Task: estimate the PBEsol result for ScAlTa2O8 (space group P2/m, monoclinic) (remark: doubtful: two programs disagree under PBEsol).
Answer: mean lattice thermal conductivity at 300 K 10.12 W/(m K) and mean lattice thermal conductivity at 300 K with a single isotope of each element 10.12 W/(m K)